Calculated properties

Q: What does HSE06 give for a Mn-for-Mg substitution in rock-salt magnesium oxide (lowest-energy structure taken separately for each charge) (remark: not checked against measurements)?
A: The (+/0) donor level above the valence band is 2.67 eV, the d(E$_{T}$ − E$_{V}$)/dp, +1/0 level is 19 meV/GPa and the d(E$_{C}$ − E$_{T}$)/dp, +1/0 level is 45 meV/GPa.

Q: What does HSE06 on r2SCAN geometries give for an extra Cu atom in amorphous HfO2 (mean over cells' lowest sites) (remark: not checked against measurements; a learned potential made the glass)?
A: The (2+/+) double donor level above the valence band is 2.27 eV.

Q: What does HSE06 give for W on Ga's site in GaAl7N8 (Cm) (an ordered alloy) (remark: spin-orbit coupling matters here, and is left out; less sure for a partly filled d or f shell; the host's gap may be too narrow)?
A: The (0/-) acceptor level above the valence band is 4.65 eV and the (0/-) acceptor level below the conduction band is 0.58 eV.

Q: What does HSE06 give for an As-for-Si substitution adjacent to the O vacancy in low quartz (silica) (spin magnetic moments of 0 and 1 μB in charge states +1 and 0, respectively, metastable in charge state +1)?
A: The (+/0) donor level above the valence band is 4.52 eV and the (+/0) donor level below the conduction band is 3.30 eV.

Q: What does HSE06 give for Au on a lattice site in diamond-cubic germanium (Fd-3m) (remark: an unsure finite-size correction; spin-orbit coupling matters here, and is left out; less sure for a partly filled d or f shell; this method missed its lab check)?
A: The (0/-) acceptor level above the valence band is 0.32 eV and the (0/-) acceptor level below the conduction band is 0.43 eV.
In experiments on Ge (Fd-3m), the defect level above the valence band is 0.5 eV (for Au, substitutional, acceptor, upper of two levels) and the defect level below the conduction band is 0.19 eV (for Au, acceptor, level E3).

Task: estimate the DD-RSH-CAM result for Sn on Y's site in YAG (Y3Al5O12) (Ia-3d) (remark: the host's gap may be too wide; this method missed its lab check).
Answer: (+/-) transition level above the valence band 5.12 eV and (+/-) transition level below the conduction band 2.96 eV

Q: What does rev-vdW-DF2 give for N on Si's site in free-standing monolayer WSi2N4 (remark: an unsure charge correction; such values missed their lab check)?
A: The (-/2-) double acceptor level above the valence band is 1.78 eV, the (-/2-) double acceptor level below the conduction band is 0.30 eV and the defect level ε(-1/-2) with respect to the vacuum level is -3.56 eV.

Task: estimate the HSE06 result for a B-for-Si substitution adjacent to the H interstitial in β-silicon nitride (lowest-energy structure taken separately for each charge) (remark: the pair may not be bound; not checked against measurements).
Answer: (0/2-) transition level above the valence band 4.10 eV, d(E$_{T}$ − E$_{V}$)/dp, 0/-2 level 3 meV/GPa and d(E$_{C}$ − E$_{T}$)/dp, 0/-2 level 10 meV/GPa